Computed values

crystal, symmetry, system, method, remark, result
tetragonal Cu3AsTe4, "I-42m, #121", strained +3% in shear between [110] and [001], optB88-vdW, -, electronic density of states near the Fermi level (within about 0.2 eV) 0.502 states/eV per atom; E_strain 1.639 meV/atom; stress in shear 0.634 GPa
ZnAlSbSe, R3m, -, RPA@r2SCAN, -, ΔEf -0.59 eV atom⁻¹
tetragonal MgLa2CoC, "P4/mmm, #123", 8 GPa, LDA, -, calculated Eg 0.00 eV
orthorhombic CF3I, "Cmce, #64", 1 GPa, HISS, -, calculated Eg 4.97 eV
monoclinic Ga2SeSTe, "Cc, #9", -, optB88-vdW, doubtful, CBM effective mass 0.41 m_e
monoclinic OsS2Br12, "C2/m, #12", 1.5 GPa, HSE06, -, largest on-site spin moment 1.372 μB
cubic Cs2KRhCl6, "Fm-3m, #225", at the lattice parameters of Cs2AgRhCl6, r2SCAN, -, lowest photon energy hν with α ≥ 10 μm⁻¹ 3.828 eV; power reflection coefficient at 589 nm 11.13 %; n at 589 nm 2.002; imaginary part of the refractive index at 589 nm 0.000; n at 193 nm 1.253; imaginary part of the refractive index at 193 nm 0.098
tetragonal Ni3AlGa2, "P4/mmm, #123", 2.5 GPa, PBEsol, -, mean atomic volume 11.7 A^3/atom